Relaxed structures from a DFT study of interstitial Au in In4AsP3 (P-43m)

They can include metastable forms and reference structures, such as a clean host or a free molecule. Learned potentials proposed many of the starting structures, and made any amorphous part.

A periodic cell (As6AuIn24P18, charge +1), relaxed in r2SCAN+rVV10 with forces of up to 0.18 eV/Å left:
49
Lattice="-5.9341 -5.9341 5.9341 -5.9341 5.9341 5.9341 -5.9341 0 -11.8683" pbc="T T T"
In -7.471 1.525 -7.468
P -8.936 -2.942 -5.996
As -5.895 0.074 -5.983
As -11.886 0.022 -5.902
P -8.903 2.966 -5.941
In -10.545 -4.472 -4.464
In -7.414 -1.33 -4.459
In -10.359 1.528 -4.431
P -11.896 -2.943 -2.968
P -8.92 0.033 -2.953
P -2.965 0.002 -2.981
P -11.871 2.972 -2.978
P -5.93 2.967 -2.962
P -5.869 -2.93 -2.942
In -10.357 -1.51 -1.523
In -13.376 1.503 -1.534
In -7.433 1.516 -1.511
In -10.404 4.371 -1.45
In -4.382 -1.437 -1.432
In -7.408 -4.452 -1.332
P -8.913 -2.937 0.022
As -11.86 0.008 0.005
As -5.962 0.012 0.015
P -8.88 2.962 0.005
In -10.348 -4.406 1.528
In -13.368 -1.535 1.5
In -7.44 -1.507 1.526
In -1.532 -1.522 1.518
In -10.319 1.504 1.524
In -4.439 1.514 1.497
In -7.443 4.41 1.527
Au -13.76 1.901 1.893
P -5.936 -2.975 2.969
P -14.863 -0.052 2.986
P -8.881 -0.001 2.984
P -2.974 0.008 2.951
P -5.933 2.956 2.971
In -7.455 -4.419 4.415
In -10.338 -1.521 4.409
In -4.498 -1.429 4.395
In -7.436 1.514 4.436
In -4.409 4.409 4.405
P -8.905 -2.977 5.929
P -8.907 2.948 5.943
As -5.989 5.866 5.875
As -11.818 -0.06 5.976
In -7.466 -1.507 7.427
In -10.356 1.506 7.461
P -8.901 -0.008 8.899

A periodic cell (As6AuIn24P18, charge +2, atomic moments summing to 0.6 μB), relaxed in r2SCAN+rVV10:
49
Lattice="-5.9341 -5.9341 5.9341 -5.9341 5.9341 5.9341 -5.9341 0 -11.8683" pbc="T T T"
In -7.468 1.52 -7.456
P -8.924 -2.953 -5.998
As -5.885 0.064 -5.981
As -11.895 0.016 -5.902
P -8.91 2.957 -5.946
In -10.592 -4.402 -4.51
In -7.44 -1.29 -4.464
In -10.367 1.53 -4.436
P -11.904 -2.937 -2.952
P -2.951 0.008 -2.984
P -11.881 2.965 -2.986
P -5.923 2.957 -2.956
P -8.922 0.045 -2.943
In -10.344 -1.513 -1.523
In -13.367 1.488 -1.545
In -7.43 1.527 -1.496
In -10.418 4.366 -1.472
In -4.381 -1.407 -1.445
In -7.372 -4.415 -1.283
P -8.912 -2.933 0.038
As -11.856 -0.01 -0.008
As -5.957 0.014 0.022
P -8.895 2.97 -0.005
In -10.346 -4.407 1.533
In -13.35 -1.56 1.486
In -7.434 -1.5 1.536
In -1.545 -1.534 1.517
In -10.311 1.483 1.505
In -4.429 1.518 1.504
In -7.455 4.398 1.528
Au -13.812 1.925 1.951
P -5.93 -2.983 2.974
P -14.825 -0.066 2.977
P -8.884 -0.005 2.985
P -2.964 0.006 2.952
P -11.797 2.975 2.991
P -5.937 2.95 2.967
In -7.445 -4.422 4.422
In -10.325 -1.531 4.408
In -4.512 -1.405 4.377
In -7.441 1.514 4.43
In -4.41 4.401 4.393
P -8.895 -2.981 5.932
P -8.921 2.953 5.925
As -5.98 5.848 5.886
As -11.812 -0.079 5.982
In -7.468 -1.507 7.438
In -10.351 1.512 7.454
P -8.91 -0.009 8.896

A periodic cell (As12AuIn48P36, charge +1), relaxed in r2SCAN+rVV10:
97
Lattice="5.9341 11.8683 5.9341 5.9341 5.9341 -11.8683 -5.9341 11.8683 -5.9341" pbc="T T T"
In 1.501 16.3 -13.387
As -0.007 11.889 -11.877
P -2.94 14.841 -11.877
P 2.958 14.833 -11.881
As 0.011 17.799 -11.864
P 2.981 20.767 -11.858
As 5.935 23.73 -11.85
P 3.008 8.984 -11.843
In 1.507 13.38 -10.366
In -1.491 16.298 -10.36
In 4.399 16.317 -10.389
In 1.504 19.318 -10.367
In 7.432 25.263 -10.367
In 4.507 10.39 -10.277
In 4.435 22.22 -10.35
P 5.876 14.788 -8.963
P 2.969 5.938 -8.879
P 5.97 8.879 -8.87
P -0.055 8.964 -8.865
P -2.963 11.88 -8.9
P 2.957 11.866 -8.898
P 0.011 14.835 -8.899
P 2.954 17.803 -8.908
P 5.955 20.756 -8.889
P 2.981 23.733 -8.896
P 5.922 26.733 -8.929
In 7.374 16.129 -7.471
In 1.506 22.239 -7.451
In 4.437 25.264 -7.465
In 4.436 7.443 -7.42
In 1.51 10.379 -7.417
In 7.462 10.366 -7.423
In -1.497 13.382 -7.443
In 4.409 13.361 -7.428
In 1.503 16.303 -7.439
In 4.395 19.315 -7.449
In 7.446 22.273 -7.446
Au 8.026 18.777 -6.917
As 0.014 5.949 -5.94
P -2.957 8.904 -5.921
P 2.971 8.905 -5.933
As -5.89 11.862 -5.921
As -0.007 11.873 -5.924
As 5.937 11.867 -5.936
P -2.955 14.839 -5.934
P 2.954 14.828 -5.931
P 8.902 14.813 -5.933
As 0.002 17.805 -5.931
As 5.827 17.755 -5.889
P 2.954 20.778 -5.938
In 10.335 16.322 -4.452
In 4.405 22.258 -4.457
In 1.516 7.45 -4.423
In -1.497 10.361 -4.417
In 4.429 10.366 -4.427
In -4.39 13.38 -4.415
In 1.497 13.371 -4.416
In 7.449 13.351 -4.423
In -1.5 16.3 -4.424
In 1.522 19.296 -4.435
In 4.379 16.197 -4.331
In 7.384 19.344 -4.267
P 0.073 3.057 -3.053
P 2.99 5.948 -2.976
P -2.969 5.958 -2.98
P 0.012 8.901 -2.959
P 5.94 8.911 -2.971
P -2.952 11.862 -2.958
P 2.974 11.87 -2.966
P 0 14.838 -2.964
P -2.964 17.802 -2.966
P 2.969 17.8 -2.953
P 5.964 14.802 -2.935
P 0.037 20.735 -2.936
In 1.55 4.458 -1.502
In -1.506 7.45 -1.512
In 4.445 7.447 -1.517
In 1.514 10.367 -1.51
In -1.506 13.38 -1.508
In 4.426 13.36 -1.494
In 1.491 16.303 -1.506
In 7.448 16.295 -1.489
In -1.5 19.288 -1.5
In 4.417 19.31 -1.491
In 1.539 22.225 -1.506
As -0.001 5.927 -0.013
P 2.972 8.893 -0.008
As -0.003 11.865 -0.012
As 5.942 11.863 0.011
P 2.97 14.849 -0.02
In 1.52 7.423 1.487
In 4.508 10.269 1.481
In 1.511 13.38 1.463
In 7.478 13.375 1.476
In 4.402 16.334 1.472
P 3.006 11.838 2.88
In 4.68 13.431 4.358

A periodic cell (As12AuIn48P36, atomic moments summing to 0.5 μB), relaxed in r2SCAN+rVV10:
97
Lattice="5.9341 11.8683 5.9341 5.9341 5.9341 -11.8683 -5.9341 11.8683 -5.9341" pbc="T T T"
In 1.482 19.295 -16.27
P 0 14.827 -14.819
P 2.934 17.803 -14.81
In 4.413 19.302 -13.36
In 4.414 25.228 -13.374
In 1.425 16.347 -13.338
Au 4.449 14.817 -13.236
P 2.95 20.768 -11.864
As 5.922 23.737 -11.861
As 5.993 11.754 -11.774
As 5.904 17.796 -11.834
As -0.064 17.854 -11.841
P 2.786 15.023 -11.655
In 7.422 13.406 -10.362
In -1.508 16.281 -10.355
In 4.418 22.221 -10.359
In 7.438 25.25 -10.361
In 4.393 10.312 -10.333
In 1.493 13.305 -10.325
In 1.485 19.323 -10.347
In 7.409 19.296 -10.342
In 4.384 16.376 -10.237
P 5.917 8.882 -8.878
P 2.965 11.833 -8.869
P -2.974 11.86 -8.886
P 8.873 11.876 -8.902
P -0.002 14.822 -8.905
P 5.914 14.843 -8.884
P 8.886 17.795 -8.894
P 5.896 20.746 -8.887
P 2.961 23.727 -8.897
P 2.917 17.871 -8.816
In -1.491 13.364 -7.458
In 4.385 7.455 -7.431
In 1.493 10.333 -7.418
In 7.427 10.358 -7.442
In 4.419 13.369 -7.429
In 1.477 16.29 -7.427
In 7.435 16.287 -7.427
In 4.403 19.334 -7.385
In 1.5 22.23 -7.431
In 7.406 22.169 -7.414
In 4.416 25.238 -7.437
As 0.015 11.892 -5.957
P -2.965 8.896 -5.931
P 2.92 8.864 -5.905
As 5.92 11.852 -5.929
P -2.919 14.752 -5.886
P 2.956 14.837 -5.934
P 8.896 14.821 -5.929
As -0.02 17.794 -5.911
As 5.922 17.795 -5.927
As 11.86 17.79 -5.924
P 8.892 20.73 -5.926
P 2.944 20.786 -5.896
As 5.922 23.719 -5.935
In -1.545 10.437 -4.477
In 1.496 7.335 -4.402
In 4.409 10.33 -4.441
In 1.497 13.388 -4.423
In 7.436 13.357 -4.431
In -1.527 16.293 -4.405
In 4.413 16.292 -4.424
In 10.36 16.275 -4.423
In 1.49 19.302 -4.412
In 7.429 19.284 -4.414
In 4.419 22.232 -4.407
P 0.131 9.108 -3.081
P 3.002 11.892 -3.005
P -0.021 14.827 -2.958
P 5.948 14.84 -2.984
P 2.953 17.792 -2.959
P 8.906 17.79 -2.968
P -0.012 20.762 -2.954
P 5.927 20.759 -2.963
P 2.975 5.881 -2.917
P 5.917 8.909 -2.95
In -0.828 6.485 -2.264
In 4.47 13.349 -1.553
In 4.426 7.432 -1.498
In 1.583 10.455 -1.471
In 1.482 16.291 -1.508
In 7.449 16.287 -1.517
In 4.422 19.299 -1.511
In 1.497 22.22 -1.498
In 1.569 4.323 -1.433
P 2.912 14.72 -0.091
P 2.968 8.904 0.002
As 5.926 11.859 0.01
P 8.893 14.825 0.009
As 5.9 17.751 -0.016
In 4.368 16.137 1.381
In 4.421 10.357 1.522
In 7.436 13.359 1.518
P 2.847 17.607 2.829
P 5.929 14.825 2.968
In 4.43 13.357 4.423

A periodic cell (As6AuIn24P18, charge +1), relaxed in r2SCAN+rVV10 with forces of up to 0.16 eV/Å left:
49
Lattice="-5.9341 -5.9341 5.9341 -5.9341 5.9341 5.9341 -5.9341 0 -11.8683" pbc="T T T"
In -7.458 1.511 -7.443
P -8.937 -2.936 -5.952
As -5.917 0.027 -5.955
As -11.87 0.001 -5.925
P -8.916 2.967 -5.945
In -10.454 -4.435 -4.446
In -7.43 -1.431 -4.432
In -10.369 1.514 -4.439
P -11.903 -2.96 -2.973
P -8.901 0.034 -2.966
P -2.955 0.012 -2.979
P -11.872 2.972 -2.98
P -5.927 2.965 -2.952
P -5.907 -2.938 -2.928
In -10.291 -1.577 -1.589
In -4.367 -1.456 -1.458
In -13.375 1.497 -1.547
In -7.43 1.512 -1.494
In -10.395 4.379 -1.472
In -7.435 -4.435 -1.422
As -11.8 -0.05 -0.052
P -8.908 -2.959 0.027
As -5.941 0 0.008
P -8.884 2.973 0.007
In -10.368 -4.425 1.523
In -13.365 -1.562 1.496
In -7.432 -1.506 1.515
In -1.519 -1.509 1.506
Au -13.349 1.49 1.507
In -10.296 1.495 1.521
In -4.434 1.515 1.499
In -7.432 4.428 1.518
P -2.962 0.014 2.95
P -5.938 -2.98 2.961
P -14.867 -0.011 2.984
P -8.878 -0.011 2.988
P -5.935 2.961 2.967
In -7.445 -4.419 4.43
In -10.35 -1.51 4.427
In -4.467 -1.459 4.373
In -7.428 1.511 4.434
In -4.432 4.423 4.414
P -8.903 -2.969 5.933
As -11.848 -0.025 5.946
P -8.896 2.951 5.943
As -5.959 5.907 5.908
In -7.458 -1.497 7.429
In -10.364 1.505 7.441
P -8.913 -0.006 8.897

A periodic cell (As6AuIn24P18, atomic moments summing to 0.6 μB), relaxed in r2SCAN+rVV10 with forces of up to 0.17 eV/Å left:
49
Lattice="-5.9341 -5.9341 5.9341 -5.9341 5.9341 5.9341 -5.9341 0 -11.8683" pbc="T T T"
P -8.869 -0.056 -8.893
In -10.344 -1.535 -7.427
In -7.433 1.467 -7.427
P -8.91 2.945 -5.959
P -8.904 -3 -5.916
As -5.949 -0.065 -5.924
As -11.831 -0.018 -5.921
As -11.859 5.876 -5.907
In -10.386 -4.438 -4.42
In -7.44 -1.564 -4.409
In -10.323 1.479 -4.423
In -4.446 1.451 -4.439
In -13.344 4.367 -4.399
In -13.302 -1.455 -4.32
P -8.896 -0.059 -2.966
P -2.896 -0.109 -3.015
P -11.839 2.916 -2.95
P -11.846 -2.99 -2.911
P -14.841 0.007 -2.924
In -4.412 -1.561 -1.491
In -10.34 -1.537 -1.464
In -13.365 1.495 -1.48
In -7.447 1.453 -1.52
Au -4.425 1.509 -1.524
In -10.351 4.393 -1.499
P -8.9 -3.03 0.023
As -11.847 -0.005 0.003
P -8.897 2.91 -0.019
As -5.996 -0.117 0.076
In -13.453 -1.453 1.449
In -4.384 1.448 1.506
In -10.344 1.482 1.524
In -7.377 4.295 1.471
In -7.487 -1.629 1.605
P -11.941 -2.926 2.903
P -5.906 -3.027 3.01
P -14.87 0.004 2.983
P -8.894 -0.022 2.99
P -11.86 2.925 2.983
P -5.897 2.882 2.971
In -10.363 -1.511 4.439
In -13.369 1.467 4.436
In -4.436 4.396 4.411
In -7.415 -4.481 4.462
In -7.424 1.467 4.453
P -8.814 -2.919 6.012
As -11.866 -0.031 5.95
P -8.878 2.93 5.954
In -10.352 1.475 7.442

A periodic cell (As6AuIn24P18, charge +2, net moment 1 μB), relaxed in HSE06 with forces of up to 0.11 eV/Å left:
49
Lattice="-5.9341 -5.9341 5.9341 -5.9341 5.9341 5.9341 -5.9341 0 -11.8683" pbc="T T T"
P -8.873 -0.02 -8.87
In -10.325 -1.511 -7.403
In -7.431 1.492 -7.402
In -10.327 4.401 -7.411
P -8.895 -2.997 -5.93
As -5.934 -0.037 -5.937
P -8.908 2.928 -5.92
As -11.823 5.896 -5.894
In -10.316 -4.453 -4.404
In -7.479 -1.497 -4.443
In -10.399 1.489 -4.437
In -13.291 -1.521 -4.306
P -2.965 -0.026 -3.051
P -14.837 -0.037 -2.952
P -8.94 -0.016 -2.987
P -11.891 2.948 -2.981
P -5.941 2.944 -2.975
P -11.833 -3.034 -2.931
In -7.508 1.508 -1.559
In -7.473 -4.461 -1.506
In -4.521 -1.739 -1.504
In -10.368 -1.508 -1.506
In -13.373 1.494 -1.51
In -10.385 4.404 -1.529
Au -3.852 0.906 -0.992
P -8.889 -2.962 -0.014
As -11.893 -0.033 -0.013
As -6.047 -0.044 -0.008
P -8.93 2.951 -0.012
In -10.391 -4.421 1.453
In -13.387 -1.532 1.504
In -10.38 1.471 1.457
In -7.395 4.337 1.451
In -7.525 -1.575 1.607
In -4.444 1.515 1.698
P -5.83 -2.934 2.896
P -11.934 2.9 2.899
P -14.831 -0.041 2.979
P -8.937 0.007 2.969
P -5.971 2.968 3.034
In -7.157 -4.348 4.448
In -10.404 -1.49 4.407
In -7.465 1.455 4.445
P -8.891 -2.933 5.915
As -5.961 -0.052 5.928
As -11.887 -0.005 5.938
P -8.888 2.929 5.944
In -10.318 1.437 7.417
In -7.454 4.416 7.443

A periodic cell (As6AuIn24P18, charge +1), relaxed in HSE06:
49
Lattice="-5.9341 -5.9341 5.9341 -5.9341 5.9341 5.9341 -5.9341 0 -11.8683" pbc="T T T"
P -8.885 -0.013 -8.876
In -10.329 -1.503 -7.408
In -7.43 1.489 -7.419
In -10.325 4.409 -7.408
P -8.903 -2.995 -5.932
As -5.945 -0.039 -5.937
P -8.896 2.931 -5.922
As -11.831 5.902 -5.904
In -10.33 -4.451 -4.409
In -7.473 -1.511 -4.437
In -10.387 1.499 -4.432
In -13.303 -1.522 -4.339
P -14.831 -0.03 -2.956
P -8.931 -0.015 -2.984
P -2.934 -0.036 -3.046
P -5.927 2.937 -2.962
P -11.894 2.957 -2.982
P -11.835 -3.017 -2.936
In -7.47 -4.465 -1.505
In -4.504 -1.688 -1.53
In -10.361 -1.51 -1.503
In -13.377 1.498 -1.511
In -7.484 1.488 -1.533
In -10.384 4.404 -1.522
Au -3.86 0.955 -0.982
P -8.914 -2.989 -0.015
As -11.892 -0.032 -0.012
As -6.052 -0.046 0.038
P -8.932 2.938 -0.018
In -10.375 -4.453 1.472
In -13.374 -1.539 1.515
In -1.533 -1.514 1.497
In -10.381 1.472 1.473
In -7.41 4.329 1.459
In -7.522 -1.593 1.572
In -4.477 1.509 1.668
P -5.843 -2.93 2.911
P -11.93 2.901 2.919
P -14.836 -0.042 2.974
P -8.926 -0.004 2.963
P -5.965 2.977 3.037
In -7.197 -4.41 4.373
In -10.379 -1.497 4.431
In -7.459 1.459 4.439
As -11.888 -0.013 5.945
As -5.946 -0.032 5.938
P -8.902 2.931 5.931
P -8.871 -2.912 5.953
In -10.33 1.451 7.424

A periodic cell (As6AuIn24P18, net moment 1 μB), relaxed in HSE06:
49
Lattice="-5.9341 -5.9341 5.9341 -5.9341 5.9341 5.9341 -5.9341 0 -11.8683" pbc="T T T"
In -7.475 1.524 -7.406
As -5.984 0.036 -5.862
P -8.968 2.924 -5.876
P -9.121 -2.718 -5.692
In -10.407 -4.447 -4.363
In -10.416 1.432 -4.365
In -4.467 1.523 -4.367
In -7.5 -1.397 -4.273
P -11.774 3.215 -3.049
P -11.913 -2.958 -2.93
P -5.955 -2.928 -2.937
P -3.011 -0.008 -2.943
P -5.98 2.97 -2.913
P -8.958 0.051 -2.804
In -12.719 0.581 -2.238
In -7.397 -4.418 -1.474
In -4.468 -1.482 -1.462
In -10.334 -1.595 -1.395
In -7.47 1.559 -1.42
In -10.322 4.555 -1.434
Au -13.388 2.988 -1.336
As -5.988 0.006 0.042
P -8.941 3.017 0.047
P -8.869 -3.034 0.069
As -11.855 -0.109 0.123
In -7.481 -1.496 1.548
In -1.571 -1.39 1.478
In -10.406 1.547 1.521
In -4.493 1.518 1.539
In -7.471 4.448 1.548
In -13.454 -1.554 1.559
P -5.951 -2.933 2.993
P -8.961 0.016 2.983
P -3.029 0.046 3.002
P -14.805 0.055 2.997
P -6.005 2.958 3
In -7.456 -4.433 4.379
In -10.406 -1.491 4.445
In -7.537 1.539 4.446
In -4.537 -1.408 4.476
In -4.492 4.369 4.488
As -5.948 -5.883 5.913
P -8.985 -3.06 5.86
As -11.874 0.004 5.985
As -6.077 0.038 5.975
P -8.944 3.009 5.978
In -7.542 -1.65 7.349
In -10.377 1.536 7.482
P -9.048 -0.185 8.806

A periodic cell (As6AuIn24P18, net moment 1 μB), relaxed in HSE06:
49
Lattice="-5.9341 -5.9341 5.9341 -5.9341 5.9341 5.9341 -5.9341 0 -11.8683" pbc="T T T"
In -7.436 -1.493 -10.327
In -7.455 1.526 -7.428
P -8.999 -2.876 -5.994
As -5.946 0.021 -5.926
P -8.925 2.969 -5.926
In -10.412 -4.429 -4.432
In -7.453 -1.455 -4.415
In -10.386 1.518 -4.418
P -11.896 -2.967 -2.98
P -8.909 0.031 -2.961
P -2.938 0.05 -2.96
P -5.87 -2.874 -2.873
P -11.903 2.944 -2.943
P -5.942 2.969 -2.948
In -10.304 -1.58 -1.577
In -7.428 -4.434 -1.46
In -13.42 1.496 -1.5
In -7.455 1.526 -1.489
In -4.352 -1.404 -1.425
In -10.424 4.351 -1.434
As -11.813 -0.078 -0.054
P -8.904 -2.98 0.01
As -5.951 0.039 0.03
P -8.908 2.956 0.046
In -10.373 -4.419 1.524
In -13.393 -1.527 1.524
In -7.467 -1.487 1.498
In -10.366 1.505 1.545
In -4.439 1.548 1.511
Au -13.395 1.557 1.529
In -7.452 4.442 1.525
P -5.957 -2.938 2.939
P -2.967 0.051 2.946
P -14.912 -0.061 3.042
P -8.913 -0.004 2.99
P -5.957 2.976 2.979
In -4.5 -1.405 4.348
In -7.419 -4.39 4.436
In -10.36 -1.513 4.437
In -7.476 1.535 4.437
In -4.445 4.419 4.428
P -8.9 -2.955 5.938
As -5.972 0.036 5.939
As -5.947 5.922 5.927
As -11.854 -0.014 5.953
P -8.893 2.993 5.976
In -7.457 -1.487 7.442
In -10.37 1.527 7.45
P -8.933 -0.007 8.906

A periodic cell (As6AuIn24P18, charge +3), relaxed in HSE06 with forces of up to 0.12 eV/Å left:
49
Lattice="-5.9341 -5.9341 5.9341 -5.9341 5.9341 5.9341 -5.9341 0 -11.8683" pbc="T T T"
In -7.471 1.519 -7.449
P -8.893 -2.987 -5.968
As -5.874 0.066 -5.976
As -11.9 0.018 -5.889
P -8.915 2.957 -5.949
In -10.638 -4.336 -4.567
In -7.479 -1.25 -4.483
In -10.371 1.537 -4.437
P -2.942 0.009 -2.984
P -11.891 2.96 -2.989
P -5.919 2.954 -2.954
P -11.911 -2.932 -2.943
P -8.93 0.052 -2.935
In -13.356 1.461 -1.559
In -10.34 -1.516 -1.521
In -7.429 1.536 -1.495
In -10.436 4.359 -1.475
In -4.383 -1.38 -1.447
In -7.342 -4.379 -1.233
As -11.855 -0.018 -0.013
As -5.964 0.019 0.025
P -8.903 2.975 -0.013
P -8.915 -2.926 0.051
In -10.34 -4.407 1.543
In -13.327 -1.583 1.464
In -7.427 -1.498 1.543
In -10.298 1.457 1.485
In -4.424 1.521 1.503
In -7.465 4.384 1.534
Au -13.834 1.922 2
P -2.956 0.006 2.949
P -5.916 -2.991 2.983
P -14.771 -0.076 2.977
P -8.881 -0.005 2.984
P -11.804 2.926 2.989
P -5.94 2.946 2.964
In -7.448 -4.417 4.422
In -10.316 -1.537 4.4
In -4.532 -1.372 4.361
In -7.441 1.511 4.426
In -4.412 4.396 4.386
P -8.894 -2.977 5.931
P -8.933 2.957 5.906
As -5.977 5.837 5.888
As -11.807 -0.1 5.988
In -7.474 -1.508 7.44
In -10.341 1.519 7.447
In -7.485 4.394 7.449
P -8.919 -0.008 8.89

A periodic cell (As6AuIn24P18, charge -1), relaxed in HSE06:
49
Lattice="-5.9341 -5.9341 5.9341 -5.9341 5.9341 5.9341 -5.9341 0 -11.8683" pbc="T T T"
In -7.487 1.545 -7.387
In -10.419 4.367 -7.378
As -5.991 0.055 -5.843
P -9 2.909 -5.842
P -9.082 -2.759 -5.723
In -10.409 -4.434 -4.359
In -4.471 1.529 -4.353
In -7.488 -1.422 -4.283
In -10.475 1.392 -4.304
P -11.755 3.308 -3.049
P -11.919 -2.955 -2.92
P -5.933 -2.93 -2.925
P -3.011 -0.009 -2.937
P -5.987 2.97 -2.9
P -8.92 0.023 -2.802
In -12.566 0.499 -2.423
In -7.412 -4.392 -1.471
In -10.39 -1.527 -1.356
In -4.456 -1.49 -1.442
In -7.47 1.549 -1.414
Au -13.348 2.884 -1.369
In -10.327 4.603 -1.427
P -8.959 3.012 0.043
P -8.897 -3.013 0.07
As -11.961 -0.027 0.129
As -5.983 0.004 0.057
In -1.558 -1.352 1.49
In -10.418 1.516 1.522
In -4.496 1.529 1.549
In -7.482 4.438 1.542
In -13.454 -1.552 1.561
In -7.486 -1.503 1.551
P -5.949 -2.947 2.969
P -8.964 0.007 2.988
P -14.796 0.074 3
P -3.028 0.064 3.007
P -6.018 2.962 3.005
In -7.455 -4.424 4.374
In -10.416 -1.493 4.449
In -4.505 -1.443 4.45
In -7.534 1.528 4.446
As -5.945 -5.869 5.9
P -8.988 -3.056 5.862
As -6.05 0.005 5.916
As -11.896 0.008 5.976
P -8.928 3.003 5.997
In -7.55 -1.622 7.352
In -10.371 1.5 7.485
P -9.057 -0.173 8.842

A periodic cell (As6AuIn24P18, charge +2, net moment 1 μB), relaxed in DD-RSH-CAM:
49
Lattice="-5.9341 -5.9341 5.9341 -5.9341 5.9341 5.9341 -5.9341 0 -11.8683" pbc="T T T"
P -8.871 -0.019 -8.868
In -10.328 -1.512 -7.407
In -7.429 1.492 -7.404
In -10.328 4.397 -7.412
P -8.899 -2.996 -5.932
As -5.935 -0.037 -5.936
P -8.907 2.926 -5.92
As -11.822 5.89 -5.895
In -10.316 -4.458 -4.406
In -7.481 -1.498 -4.445
In -10.402 1.49 -4.438
In -13.29 -1.524 -4.304
P -14.838 -0.038 -2.951
P -8.942 -0.015 -2.99
P -2.958 -0.026 -3.046
P -5.938 2.943 -2.974
P -11.892 2.951 -2.982
P -11.827 -3.035 -2.931
In -7.508 1.507 -1.558
In -7.472 -4.459 -1.507
In -4.51 -1.728 -1.508
In -10.367 -1.507 -1.505
In -13.374 1.496 -1.513
In -10.387 4.403 -1.527
Au -3.858 0.919 -0.992
P -8.891 -2.965 -0.014
As -11.898 -0.034 -0.014
As -6.054 -0.043 0
P -8.931 2.949 -0.011
In -10.386 -4.426 1.457
In -13.387 -1.536 1.507
In -1.522 -1.517 1.508
In -10.385 1.473 1.458
In -7.396 4.337 1.451
In -7.53 -1.574 1.606
In -4.439 1.515 1.695
P -5.834 -2.934 2.895
P -11.934 2.906 2.903
P -14.831 -0.042 2.981
P -8.94 0.01 2.968
P -5.97 2.966 3.029
In -7.159 -4.361 4.439
In -10.4 -1.49 4.414
In -7.462 1.455 4.444
P -8.882 -2.929 5.919
As -5.961 -0.056 5.927
As -11.886 -0.003 5.941
P -8.886 2.928 5.942
In -10.318 1.44 7.418

A periodic cell (As6AuIn24P18, charge +1), relaxed in DD-RSH-CAM:
49
Lattice="-5.9341 -5.9341 5.9341 -5.9341 5.9341 5.9341 -5.9341 0 -11.8683" pbc="T T T"
P -8.886 -0.01 -8.879
In -10.326 -1.502 -7.409
In -7.431 1.488 -7.42
In -10.324 4.41 -7.406
P -8.903 -2.996 -5.932
As -5.944 -0.039 -5.937
P -8.895 2.93 -5.921
As -11.835 5.904 -5.905
In -10.33 -4.452 -4.409
In -7.475 -1.51 -4.436
In -10.387 1.5 -4.431
In -13.301 -1.522 -4.335
P -14.831 -0.03 -2.955
P -8.931 -0.014 -2.984
P -2.929 -0.042 -3.046
P -5.924 2.935 -2.961
P -11.894 2.958 -2.983
P -11.832 -3.019 -2.934
In -7.471 -4.465 -1.506
In -4.507 -1.689 -1.535
In -10.36 -1.509 -1.503
In -13.378 1.499 -1.512
In -7.481 1.485 -1.531
In -10.383 4.403 -1.523
Au -3.868 0.96 -0.986
P -8.915 -2.99 -0.016
As -6.052 -0.053 0.045
As -11.893 -0.032 -0.012
P -8.932 2.936 -0.021
In -10.372 -4.455 1.474
In -13.373 -1.542 1.517
In -1.534 -1.514 1.498
In -10.38 1.472 1.472
In -7.41 4.326 1.457
In -7.526 -1.595 1.574
In -4.48 1.515 1.668
P -5.837 -2.926 2.907
P -11.934 2.897 2.914
P -14.836 -0.044 2.973
P -8.928 -0.004 2.964
P -5.967 2.981 3.043
In -7.198 -4.405 4.368
In -10.376 -1.498 4.434
In -7.462 1.46 4.44
As -11.888 -0.012 5.945
As -5.946 -0.032 5.938
P -8.903 2.934 5.929
P -8.864 -2.912 5.957
In -10.327 1.451 7.423

A periodic cell (As6AuIn24P18, net moment 1 μB), relaxed in DD-RSH-CAM:
49
Lattice="-5.9341 -5.9341 5.9341 -5.9341 5.9341 5.9341 -5.9341 0 -11.8683" pbc="T T T"
In -7.473 1.524 -7.409
As -5.987 0.033 -5.861
P -8.966 2.922 -5.879
P -9.124 -2.727 -5.689
In -10.411 -4.449 -4.358
In -10.409 1.428 -4.37
In -4.469 1.522 -4.367
In -7.506 -1.398 -4.271
P -11.767 3.209 -3.057
P -11.914 -2.951 -2.929
P -5.955 -2.927 -2.939
P -3.012 -0.009 -2.944
P -5.98 2.973 -2.915
P -8.959 0.051 -2.798
In -12.712 0.586 -2.247
In -7.394 -4.418 -1.474
In -4.468 -1.483 -1.463
In -10.335 -1.596 -1.39
In -7.469 1.562 -1.419
In -10.322 4.555 -1.437
Au -13.386 2.994 -1.336
As -5.988 0.005 0.042
P -8.942 3.018 0.047
P -8.867 -3.038 0.069
As -11.862 -0.1 0.122
In -7.482 -1.497 1.549
In -1.57 -1.391 1.479
In -10.406 1.549 1.521
In -4.493 1.517 1.541
In -7.471 4.447 1.549
In -13.457 -1.555 1.558
P -5.949 -2.931 2.994
P -8.963 0.016 2.981
P -3.029 0.043 3.004
P -14.803 0.055 2.998
P -6.004 2.959 3.001
In -7.456 -4.433 4.375
In -10.405 -1.491 4.444
In -7.54 1.541 4.444
In -4.536 -1.409 4.481
In -4.49 4.369 4.49
As -5.948 -5.883 5.912
P -8.987 -3.064 5.857
As -11.872 0.004 5.988
As -6.082 0.039 5.977
P -8.943 3.009 5.978
In -7.547 -1.651 7.349
In -10.375 1.539 7.484
P -9.046 -0.18 8.811
